Computed values

Task: estimate the DFT-r2SCAN result for Co_Ir at the Σ3 (112)[1-10] STGB in CsCl-type IrAl (substitutional at an Ir site 1.4 Å from the GB plane, one solute per 0.88 nm²) (remark: not checked against measurements).
Answer: bulk-to-segregation-site energy difference for the solute, substitutional in bulk IrAl as reference (negative = exothermic segregation) -0.06 eV